{"compound": "ordered LiTa0.125Nb0.875O3", "space_group": "R3, No. 146", "system": "(10-11) surface", "method": "r2SCAN", "surface energy [J/m2]": 0.92}
{"compound": "La2IrAu", "space_group": "P21/m", "system": "(20-1) surface", "method": "r2SCAN", "surface energy [J/m2]": 0.88}
{"compound": "BaIn4Se7", "space_group": "Pmn21, No. 31", "system": "(100) surface", "method": "r²SCAN+rVV10", "surface energy [J/m2]": 0.53}
{"compound": "BaAg6Ge2", "space_group": "P4/mmm, No. 123", "system": "(103) surface", "method": "r²SCAN+rVV10", "surface energy [J/m2]": 1.03}
{"compound": "AgInSeS", "space_group": "I212121, No. 24", "system": "(110) surface", "method": "r2SCAN", "surface energy [J/m2]": 0.40}
{"compound": "trirutile iron tellurate", "system": "(101) surface", "method": "r2SCAN", "surface energy [J/m2]": 1.16}
{"compound": "Ba3PbCl4F4", "space_group": "P4mm", "system": "(101) surface", "method": "r²SCAN+rVV10", "surface energy [J/m2]": 0.57}
{"compound": "MgCr2V2S8", "space_group": "Imm2, No. 44", "system": "(001) surface", "method": "r2SCAN", "surface energy [J/m2]": 0.32}
{"compound": "Sc2GeTe", "space_group": "R-3m", "system": "(10-17) surface", "method": "r²SCAN+rVV10", "surface energy [J/m2]": 0.98}
{"compound": "NaCa2OsO6", "space_group": "P21, No. 4", "system": "(001) surface", "method": "r2SCAN", "surface energy [J/m2]": 0.78}
{"compound": "Ge2TeSe", "space_group": "R-3m", "system": "(01-12) surface", "method": "r2SCAN", "remark": "perhaps lowered by a distortion", "surface energy [J/m2]": 0.17}
{"compound": "ruthenium diboride (RuB2)", "space_group": "Pmmn, No. 59", "system": "(110) surface", "method": "r2SCAN", "surface energy [J/m2]": 2.19}